revTPSS predicts that Al₂NP (R3m, rhombohedral) (at 5 GPa) has a volume of 14.4 Å³ per atom.

SOGGA predicts that Al₄Cu₃Pt (P4/mmm, tetragonal) has an energy of formation of -0.38 eV per atom.

r2SCAN+D3(BJ) predicts that Sr₂OPo (P4/nmm, tetragonal) has a mean electron mass of 0.34 electron masses.

MACE-MPA-0 (machine-learned potential) gives AuB₄ (R3̄m, rhombohedral) a lowest optical phonon at the zone centre (negative if imaginary) of 57.31 cm⁻¹.